Calculated properties

## Aurivillius-phase SrBi2Ta2O9 (Cmc21), Ir on Sr's site
DD-RSH-CAM results
closest iridium–oxygen distance, charge state +3: 1.89 Å
Ir displacement from the ideal lattice site, charge state +3: 1.07 Å
closest iridium–oxygen distance, charge state +1: 1.92 Å
Ir displacement from the ideal lattice site, charge state +1: 1.11 Å
closest iridium–oxygen distance, charge state -1: 2.04 Å
Ir displacement from the ideal lattice site, charge state -1: 1.07 Å

## a-Ga-Zn-O (cation ratio Ga:Zn = 5:1), O atom (neighbours Ga at 1.78 Å (which has 4 O), Ga at 1.82 Å (4 O); 2.51 Å from the defect) at an O vacancy with two H 3.8 and 4.0 Å away (charge +1; as unbonded H and H on metal; the missing O was bonded to 3 Ga; the metals nearest to the vacant site are Ga at 1.7 Å, Ga at 2.1 Å, Ga at 2.5 Å, Ga at 3.0 Å and Ga at 3.4 Å)
LAK on r²SCAN geometries results
remark: a learned potential made the glass; this form is never the stable one in HSE06
local s spin magnetization inside the PAW sphere: 0.002 electrons
p-projected spin density integrated over the atomic PAW sphere: 0.070 electrons

## hexagonal La2O3 (P-3m1), N on O's site next to Si on La's site, in its lowest form at each charge
r2SCAN results
remark: not checked against measurements
relaxation volume ΔV_rel of the -2 charge state, Fermi energy at the valence band edge: 6.4 Å3
V_rel (q = -2, E_F = CBM): 5.9 Å3
∂E^f/∂ε_biax, (001) plane, tensile ε > 0, q = -2, E_F = VBM: -90 meV/%
lowest slope of formation energy vs. tensile strain among defect orientations, uniaxial stress along [100], charge -2, Fermi level at the valence band maximum: -29 meV/%
upper limit over orientations of the formation energy vs. tensile strain slope, uniaxial stress along [100], charge -2, Fermi energy at the valence band edge: -9 meV/%

## bixbyite In2O3 (Ia-3), Al on In's site next to Mg on In's site, charge 0, spin 1/2, on the In site with 6 O at a mean 2.18 Å and the In site with 6 O at a mean 2.19 Å, about C1 symmetry, nucleus: O with 1 Al at 1.93 Å, 2 In at 2.25 to 2.26 Å and 1 Mg at 2.28 Å, 2.54 Å from the atom with the most spin
DD-PBE0 on HSE06 geometries results
remark: a lower, rearranged state exists
¹⁷O A_iso: -22.3 MHz
anisotropic ¹⁷O hyperfine coupling constant b (A∥ = a + 2b): -24.4 MHz
¹⁷O quadrupole coupling constant: -3.65 MHz
N↑ − N↓ in the atom's Voronoi cell: 0.146 electrons

## Ge–O bond cleavage in GeF3-OSiH3 (a cluster model of SiGe oxide) by HF in aqueous solution, microsolvated by 3 extra waters, 1 mol/L etchant, associative route
PBE0-D3(BJ)/SMD//B3LYP-D4 results
remark: this method missed its lab check; no saddle was found, so a constrained structure stands in for it
Gibbs free energy of the first transition state (Ge-F bond formation and 2 H transfers) relative to the separated reactants at 25 °C: 31.9 kJ/mol

## amorphous Si4O5N2, reaction Si-N + HCl → Si-Cl + H-N of one molecule with one Si-N bond, at one 1.75 Å bond picked for a low transition state, with the attacked Si bonded to 2 O and 2 N, and the leaving N to 3 Si at angles of 115° and 129° to the bond, at the transition state
r²SCAN+rVV10 results
remark: a learned potential made the glass; the attacked bond doesn't fully break
partial charge of the attacked silicon from Bader analysis: 3.15 e
Bader charge of the leaving nitrogen: -2.14 e
AIM charge on the chlorine atom from the reactant molecule: -0.69 e
QTAIM charge of the transferred H atom: 0.49 e

## wurtzite GaN, interstitial platinum (Pt_i), charge +1, spin 1/2, about C1 symmetry, nucleus: N with 3 Ga at 1.90 to 2.05 Å and 1 Pt at 1.97 Å, 1.97 Å from the atom with the most spin
PBEsol on HSE06 geometries results
¹⁴N isotropic hyperfine coupling constant: 6.77 MHz
axial part b of the ¹⁴N hyperfine interaction (A∥ = a_iso + 2b): 11.1 MHz
¹⁴N nuclear quadrupole coupling constant: -1.23 MHz
N↑ − N↓ in the atom's Voronoi cell: 0.226 electrons

## the reaction Ru(CO)4* → Ru(CO)3* + CO* on Ru(0001) precovered with 7.9 NH per nm², 1.02 nm² cell
rev-vdW-DF2 results
remark: the layer rearranges into a higher form than its reference, and a lower one may exist
r(Ru···C) of the scissile bond in the transition structure: 2.60 Å
ν_imag of the transition state (magnitude, slab frozen): 189 1/cm
Bader charge on the adsorbate in the transition state (net): -0.92 e
ZPE correction to the forward barrier: -0.03 eV

## Q³ α-cristobalite SiO2(101) surface (4.9 SiOH nm⁻²), band of the S-H stretch of weakly hydrogen-bonded SH bonded to Mo (one mode per cell) at the reacting site after the step O-MoOCl3* + H2S → O-MoOCl2(SH)* + HCl (earlier: MoOCl4 binds at O-H and loses Cl as HCl), 1.6 nm² surface cell
r²SCAN+rVV10 results
remark: not checked against measurements; the product may have lower forms
IR intensity per cell from the dynamic dipole normal to the surface: 7.5 km/mol

## (001)-oriented anatase TiO2 after surface hydroxylation (4.7 × 10¹⁴ terminal OH groups/cm²), Hf atom (bonded to 4 N, and to 2 O of the surface) of intact adsorbed Hf(NMe2)4, areal coverage of 0.78 per square nanometer
HSE06 ΔSCF on r²SCAN+rVV10 geometries results
remark: its lab check passed, but had no case like this; the real surface's full reconstruction is left out; its calibration, in a metal, may not carry over; at best metastable, as a reacted form is lower; less sure for a transition metal in a compound
Hf 4f7/2 core-level binding energy (CLBE, from the surface's pre-adsorption vacuum level, aligned to one measured peak): 21.45 eV

## interface-adjacent In vacancy in the Al2O3/In0.5Ga0.5As(001) heterostructure with a cation-terminated In0.5Ga0.5As surface, 9.3 Å into the In0.5Ga0.5As from interface 2, the lower cation-terminated (001) face of In0.5Ga0.5As against Al2O3, at a site bonded to 4 As
HISS results
remark: one site in one model; shallow levels aren't counted; the defect moves or rebonds away from this site
equilibrium trap charge state with the Fermi level at E_v of In0.5Ga0.5As: 3 e
stable defect charge state at E_F = E_C of In0.5Ga0.5As: -2 e

## amorphous In-Ga-Zn-O (In:Ga:Zn = 1:2:1), O atom (bonded to 1 Ga and 3 Zn; 3.23 Å from the defect) at interstitial H (charge +1; as a hydroxyl; nearest metals Zn at 2.2 Å, Zn at 2.6 Å, Ga at 2.7 Å, Ga at 2.8 Å and In at 2.9 Å)
HSE06 on r²SCAN geometries results
remark: such values missed their lab check; a learned potential made the glass; the sign means little, as η is near 1
C_Q(¹⁷O): 1.83 MHz